{"formula": "orthorhombic GdTiO3", "xc": "r²SCAN+U", "modulus of rigidity (G) [GPa]": 76, "modulus of elasticity in tension [GPa]": 200}
{"formula": "YCo2Si2", "sg": "I4/mmm", "xc": "r2SCAN meta-GGA", "energy released in the reaction with solid sulfur [eV per S atom]": 2.77, "relative mass increase Δm/m_0 for the first S uptake step [%]": 14.6}